DFT results

Crystal  System  Method  Remark  Gibbs energy of the seventh transition state relative to the separated reactants (Sn-O forms, Si-Sn breaks, O-O breaks and 3 H transfers, 25 °C) [kJ/mol]
Si–Sn oxidation by HO<sub>2</sub>⁻(aq) in SiGeSn modeled as the SiF<sub>3</sub>-SnH<sub>3</sub> cluster  1 M etchant, +3 explicit H2O, multi-step oxidation  PBE0-D3(BJ)/SMD//B3LYP-D4  this method missed its lab check  -24.0